Crystal	Symmetry	Case	Method	Remark	Pressure coefficient of the (+1/0) charge transition level with respect to the valence band edge [meV/GPa]	∂(E_CBM − ε(+1/0))/∂P [meV/GPa]
α-quartz SiO2	P3221	Hf on Si's site next to Hf on Si's site, in its lowest form at each charge	DFT-r2SCAN	the pair may not be bound; depends on the cell's size; one charge would lose its carrier to a band; not checked against measurements	132	-39